DFT results

Crystal  Space group  Functional  Calculated energy gap [eV]
AgZn2GaTe4  I-4  DD-r²SCANH with spin-orbit coupling  1.22
α-lithium boronitride  -  DD-r²SCANH  5.88